Q: What does DFT-r2SCAN give for Gd on Mg's site in MgO (Fm-3m)?
A: The number of unpaired spins in the +1 charge state (4f electrons not counted) is 0.0 and the number of unpaired spins in the 0 charge state (4f electrons not counted) is 1.

Task: estimate the r2SCAN+rVV10 result for Er on Mo's site in 2H-MoS2 (P63/mmc) (remark: the spin is unsure).
Answer: number of unpaired spins in the 0 charge state (4f electrons not counted) 1, number of unpaired spins in the -2 charge state (4f electrons not counted) 1 and number of unpaired spins in the -3 charge state (4f electrons not counted) 0.0

Q: What does DFT-r2SCAN give for a substitutional Er impurity at the Ga site in monoclinic ordered Ga$_{0.125}$Al$_{0.875}$N (Cm, No. 8) (atomically ordered alloy)?
A: The number of unpaired spins in the +1 charge state (4f electrons not counted) is 1 and the number of unpaired spins in the 0 charge state (4f electrons not counted) is 0.0.

Task: estimate the DFT-r2SCAN result for a substitutional Gd impurity at the Ta site in B-O$_5$Ta$_2$.
Answer: number of unpaired spins in the 0 charge state (4f electrons not counted) 0.0, number of unpaired spins in the -1 charge state (4f electrons not counted) 1 and number of unpaired spins in the -2 charge state (4f electrons not counted) 0.0

Task: estimate the DFT-r2SCAN result for a substitutional Gd impurity at the Al site in monoclinic ordered In$_{0.125}$Al$_{0.875}$N (Cm, No. 8) (alloy with ordered site occupancy, 2a crystallographic site with 4 adjacent nitrogen atoms, 1.91 Å away on average).
Answer: number of unpaired spins in the +1 charge state (4f electrons not counted) 1 and number of unpaired spins in the 0 charge state (4f electrons not counted) 0.0

Q: What does DFT-r2SCAN give for a substitutional Er impurity in diamond (C)?
A: The number of unpaired spins in the +2 charge state (4f electrons not counted) is 1, the number of unpaired spins in the +1 charge state (4f electrons not counted) is 0.0, the number of unpaired spins in the 0 charge state (4f electrons not counted) is 1 and the number of unpaired spins in the -1 charge state (4f electrons not counted) is 0.0.

Task: estimate the DFT-r2SCAN result for Al on Dy's site in Dy2O3 (Ia-3) (on the 8a site with 6 O neighbours at a mean 2.28 Å).
Answer: number of unpaired spins in the +3 charge state (4f electrons not counted) 1, number of unpaired spins in the +1 charge state (4f electrons not counted) 1 and number of unpaired spins in the 0 charge state (4f electrons not counted) 0.0

Task: estimate the DFT-r2SCAN result for Er on Sn's site in rutile SnO2 (P42/mnm).
Answer: number of unpaired spins in the 0 charge state (4f electrons not counted) 1 and number of unpaired spins in the -1 charge state (4f electrons not counted) 0.0